Mg3TaPd4 (P4/mmm), (110) surface, 10.3 Å film by PBEsol -> surface energy 1.56 J m⁻²
Zr5CN4 (Immm), (010) surface, 6.9 Å film by AM05 -> work function φ 2.41 eV
Ru₂NbZr (P4/mmm), Ti(Zr) center, 1 out of 8 by r²SCAN -> D(E) averaged from about 0.4 eV below to about 0.4 eV above EF 0.929 states/eV per atom
SnPb₂SrO (P4/mmm) by r2SCAN+rVV10 (remark: doubtful: it includes the strain energy of another functional's geometry) -> mixing energy relative to Sr₃SnO and Pb₃SnO in the Pm3̄m structure -92.81 meV/atom
PtRuHfSi₂ (I4̄m2) by r2SCAN+SOC -> D(E) averaged from about 0.4 eV below to about 0.4 eV above EF 0.341 states/eV per atom
Hf₃Y₃La (Amm2) by r²SCAN -> mean La–neighbor distance (12 nearest neighbors) 3.526 Å
(001) In₂NaI₃ surface (Immm), film thickness 21.5 Å by LDA -> IP 4.72 eV
LaYNiCu (Amm2) by PBEsol -> D(E) averaged from about 0.4 eV below to about 0.4 eV above EF 0.860 states/eV per atom
Ir₇Nb (Fm3̄m), neutral V(Nb) center, periodic cell with 32 atoms by r²SCAN -> mean outward displacement of first-shell atoms from the defect site -0.016 Å, displacement d_max of the most displaced host atom 0.016 Å
(001) GeO₂ surface (C2/m), film thickness 10.5 Å by LDA -> IP 8.59 eV
(100) CuPdBaSb₂ surface (P4/nmm), film thickness 7.0 Å by PBEsol -> D(E) averaged from about 0.2 eV below to about 0.2 eV above EF 0.730 states/eV per atom
ordered MoS₀.₅Se₁.₅ (Pm) by r2SCAN+rVV10 -> crystal density 6.190 g cm⁻³, ⟨dNN⟩ 2.478 Å, lattice parameter a 5.927 Å, length of lattice vector b 3.260 Å, unit-cell parameter c 6.398 Å, β angle of the conventional unit cell 90.09 deg
In₃BiSb₂Te₉ (Cm), atomically thin sheet, layer number N = 1 by r2SCAN+D3(BJ) -> energy of cleavage 0.31 J m⁻²
CoCl₃ (C2/m), atomically thin sheet, layer number N = 1 by HSE06 -> IP 8.31 eV
wurtz-stannite ZnCu₂SiS₄, Ni(Cu) center, 1 out of 8 by r2SCAN+rVV10 -> net spin magnetization integrated over the cell 1 Bohr magnetons, largest local spin magnetic moment μ_spin 0.842 Bohr magnetons
Ir₂FeMg (P4/mmm), neutral V(Ir) center, periodic cell with 32 atoms by PBEsol -> mean outward displacement of first-shell atoms from the defect site -0.021 Å, displacement d_max of the most displaced host atom 0.089 Å